ordered TiNbSe$_{0.5}$S$_{0.5}$ (Imma, No. 74) was studied in optB88-vdW, where its average DOS within approximately ±0.4 eV of the Fermi level equals 0.686 states/eV per atom. Within HISS, IrGe (Pnma) is found to have an average DOS within approximately ±0.4 eV of the Fermi level of 0.369 states/eV per atom. In$_2$Al$_2$N$_3$Sb (Pm, No. 6) was studied in SOGGA11, where its average DOS within approximately ±0.4 eV of the Fermi level equals 0.212 states/eV per atom. Within GGA-PBEsol, Ti$_2$TaMoNb$_2$C$_6$ (C2, No. 5) is found to have an average DOS within approximately ±0.4 eV of the Fermi level of 0.342 states/eV per atom.